Q: What does ωB97X-D3(BJ) give for the transition structure for IrH2I(CO)3 formation from IrH(CO)3 and HI by gas-phase oxidative addition (singlet path)?
A: The unsigned imaginary frequency νi is 55 cm⁻¹ and the net Hirshfeld charge on the first reactant moiety is 0.07 e.

Task: estimate the r2SCAN + transition-state theory result for missing oxygen atom in amorphous In-Ti oxide with an In-to-Ti atomic ratio of 5:1 (mean over sites) (remark: a learned potential made the glass; not checked against measurements).
Answer: log10 vacancy hopping rate [s⁻¹], lowest-Ea jump, charge +2, 100 °C 5.5 and log10 vacancy hopping rate [s⁻¹], lowest-Ea jump, charge +2, 250 °C 7.6

Task: estimate the transition-state theory with Eckart tunneling on PBE0-D3(BJ)//ωB97X-D3(BJ) result for the vapor-phase conversion of In(CH3)3 and CF3 into In(CH2)(CH3)2 and CHF3 by an abstraction mechanism.
Answer: log10 k at 100 °C (high-pressure limit, k in cm³ molecule⁻¹ s⁻¹) -17.3, log10 k at 200 °C (high-pressure limit, k in cm³ molecule⁻¹ s⁻¹) -16.9, log10 k at 300 °C (high-pressure limit, k in cm³ molecule⁻¹ s⁻¹) -16.5 and log10 k at 400 °C (high-pressure limit, k in cm³ molecule⁻¹ s⁻¹) -16.2

Q: What does DFT-HSE06 give for a gallium–tellurium defect pair (Ga_Si–Te_Si) in silicon (net spin 0 μB at charge +1 and 1 μB at charge 0) (remark: depends on the cell's size; such values missed their lab check)?
A: The reorganization energy in charge state +1, from the optimized geometry of charge state 0 is 0.02 eV, the HR factor, q = +1, starting at the q = 0 geometry is 1.1, the accepting-mode phonon energy ħΩ for charge state +1, along the +1/0 configuration coordinate is 20 meV, the reorganization energy in charge state 0, from the optimized geometry of charge state +1 is 0.02 eV, the HR factor, q = 0, starting at the q = +1 geometry is 1.0 and the accepting-mode phonon energy ħΩ for charge state 0, along the +1/0 configuration coordinate is 18 meV.

Task: estimate the TASK result for substitutional Mg on an Hf site near the amorphous HfO2/amorphous InGaZn4O7 interface (0.7 Å into the amorphous HfO2 from interface 1, at a site bonded to 5 O) (remark: one site in one model; involves a charge at which the stack's own anions bond to each other; not converged with the cell's size; the same calculation in HSE06 missed its lab check).
Answer: Et − Ev (+2/0), a-InGaZn4O7 0.33 eV and Et − Ev (0/-2), a-InGaZn4O7 0.68 eV

Q: What does DFT-PBEsol give for the band of the symmetric Si-C stretch of CH3 bonded to Si (one mode per cell) at the reacting site after the step SiMe3Cl → SiMe3* + Cl* on bare monoclinic HfO2 (-111) slab (1.3 nm² cell) (remark: not checked against measurements; the product may have lower forms; rough, from few k-points)?
A: The IR band intensity per simulation cell (sum over both field directions parallel to the surface) is 0.9 km/mol.

Task: estimate the optB88-vdW//rev-vdW-DF2 result for the reaction Cu(hfac)(vtms)* → Cu(hfac)* + vtms* on Al-terminated θ-CuAl2(001) precovered with 21.9 Cu per nm² (1.83 nm² cell, hfac: hexafluoroacetylacetonate, vtms: vinyltrimethylsilane, SiC5H12) (remark: the same calculation in rev-vdW-DF2 missed its lab check on clean surfaces' barriers; the surface itself rearranges; counts from the reactant's rearranged layer; the layer is metastable; it binds differently on the clean surface; the clean surface's value is doubtful).
Answer: coverage-induced shift of the transition-state energy from its clean-surface value, both relative to the gas phase 0.56 eV

Q: What does DFT-r2SCAN give for an O atom (bonded to 3 Ga; 3.72 Å from the defect) at interstitial H (charge +1; as a hydroxyl; nearest metals Zn at 2.5 Å, Ga at 2.5 Å, Ga at 2.6 Å, Zn at 2.6 Å and Ga at 2.7 Å) in amorphous In-Ga-Zn oxide (In:Ga:Zn = 1:4:1) (remark: such values missed their lab check; a learned potential made the glass)?
A: The ¹⁷O quadrupolar coupling constant C_Q is 5.27 MHz and the EFG asymmetry parameter η is 0.58.

Q: What does B2GP-PLYP-D3(BJ)//ωB97X-D3(BJ) give for gaseous NiH(dmamp) (name: (1-dimethylamino-2-methyl-2-propoxo)hydridonickel) (remark: not checked against measurements; spin-contaminated)?
A: The AIE is 8.19 eV.

Q: What does CCSD(T)//ωB97X-D3(BJ) give for gaseous TeCl(OSiMe3) (name: chloro(trimethylsiloxo)tellurium) (remark: not checked against measurements)?
A: The ionisation energy (vertical) is 8.27 eV, the AIE is 7.98 eV, the EA (vertical) is 0.42 eV, the adiabatic electron affinity Eea is 2.13 eV and the anion VDE is 3.48 eV.

Task: estimate the r2SCAN ΔSCF on r2SCAN+rVV10 geometries result for a C atom (bonded to H and 2 C, and to 3 W of the surface) of intact adsorbed ZrCp(NMe2)3 on bare W(110) (coverage 0.88 per nm²) (remark: not checked against measurements; partly dissociated, with a bond stretched by over 18%).
Answer: core-level C 1s binding-energy shift (relative to C bonded to H, 2 C and Zr in gaseous ZrCp(NMe2)3, after adding the adsorbate-free surface's work function) -0.23 eV, initial-state part of the C 1s shift (relative to C bonded to H, 2 C and Zr in gaseous ZrCp(NMe2)3, after adding the adsorbate-free surface's work function) 2.44 eV and final-state (screening) part of the C 1s shift (relative to C bonded to H, 2 C and Zr in gaseous ZrCp(NMe2)3, after adding the adsorbate-free surface's work function) -2.67 eV

Task: estimate the harmonic transition-state theory on RPBE//rev-vdW-DF2 result for the reaction Ru(dmbd)(CO)3* → Ru(dmbd)(CO)2* + CO* on Al-terminated RuAl(100) precovered with 4.3 C2H5 per nm² (1.61 nm² cell, dmbd: 2,3-dimethylbutadiene) (remark: the saddle has no imaginary mode on a rigid slab; may be too fast, as any rise to the separated fragments isn't counted).
Answer: log10 of the reactive sticking coefficient at 300 °C, neglecting site blocking by the layer -39.3